First-principles data

[hybrid DFT (HSE06)] B2 Ba2 Cl1 Gd1 O6 (space group #11), (001) facet, terminated by Ba over Cl, from the bulk band edges: E_vac − E_VBM = 5.58 eV
[hybrid DFT (HSE06)] manganese antimonate (MnSb2O6) (space group #162), (10-11) facet, terminated by O over O and Sb, from the bulk band edges: E_vac − E_VBM = 7.92 eV
[r2SCAN+rVV10] Ge3 S2 Se1 (space group #11), (001) facet, terminated by S over Ge, from the bulk band edges: E_vac − E_VBM = 5.12 eV
[DFT (r2SCAN)] Bi2 Fe1 Pd1 Zr2 (space group #122), (101) facet, terminated by a half-occupied layer of ZrBi over Pd, from the bulk band edges: E_vac − E_VBM = 3.90 eV
[hybrid DFT (HSE06)] RbMnF4·H2O (space group C2/c), (10-1) surface, ending in H over HO, from the bulk band edges: E_vac − E_VBM = 7.50 eV
[DFT (r2SCAN)] alpha-Al4SiC4, (21-30) facet, terminated by Al3C2 over Al2Si2C4, from the bulk band edges: E_vac − E_VBM = 4.66 eV
[DFT (r2SCAN)] perovskite BiRhO3, (011) facet, terminated by a half-occupied layer of Rh over O and Bi, from the bulk band edges: E_vac − E_VBM = 4.30 eV
[hybrid DFT (HSE06)] As2 Dy1 K3 S8 (space group #15), (110) facet, terminated by K over As, from the bulk band edges (remark: 4f levels left out): E_vac − E_VBM = 6.16 eV
[hybrid DFT (HSE06)] Au3 Ta1 Te4 (space group #215), (100) facet, terminated by a half-occupied layer of Au over 2 Te, from the bulk band edges: E_vac − E_VBM = 4.66 eV
[hybrid DFT (HSE06)] gallium tantalate (GaTaO4) (space group #65), (010) facet, terminated by O over GaTaO2, from the bulk band edges: E_vac − E_VBM = 8.29 eV
[DFT (r2SCAN)] Ba2 Nb2 O7 (space group #36), (100) facet, terminated by Ba2 Nb2 O7 over Ba2 Nb2 O7, from the bulk band edges: E_vac − E_VBM = 5.47 eV
[DFT (r2SCAN)] Hf1 Mg1 N2 (space group #141), (001) facet, terminated by N over MgHf, from the bulk band edges: E_vac − E_VBM = 4.43 eV